Calculated properties

Task: estimate the optB86b-vdW result for SrMg2H6 (P4/mmm) (at 8 GPa) (remark: without LO-TO splitting).
Answer: highest optical phonon frequency at Γ 2111 cm^-1

Q: What does CHGNet 0.3.0 (machine-learned potential) give for ordered FeAl1.5Ga0.5 (C2) (+0.5% biaxial strain in the (001) plane) (remark: without LO-TO splitting)?
A: The highest optical phonon frequency at Γ is 377 cm^-1.

Task: estimate the SG4 result for ordered In0.5Ga0.5As (Cm) (+1.5% biaxial strain in the (001) plane) (remark: without LO-TO splitting).
Answer: highest optical phonon frequency at Γ 246 cm^-1

Task: estimate the PET-OMat-S (machine-learned potential) result for SrNiMn2 (R3m) (remark: not the ground state; without LO-TO splitting).
Answer: highest optical phonon frequency at Γ 245 cm^-1

Q: What does DFT (PBEsol) give for ordered Zn0.5Cd0.5At2 (P2221) (+1.8% shear strain between [010] and [001]) (remark: without LO-TO splitting)?
A: The highest optical phonon frequency at Γ is 171 cm^-1.

Q: What does DFT (PBEsol) give for wurtz-stannite MgCu2SiSe4 (+6.75% shear strain between [010] and [100]) (remark: without LO-TO splitting)?
A: The highest optical phonon frequency at Γ is 408 cm^-1.

Q: What does rVV10 give for GaSc3SeTe5 (Pm) (remark: without LO-TO splitting)?
A: The highest optical phonon frequency at Γ is 248 cm^-1.

Task: estimate the HSE06 hybrid DFT result for RuB (ruthenium monoboride) (P63/mmc) (remark: without LO-TO splitting).
Answer: highest optical phonon frequency at Γ 573 cm^-1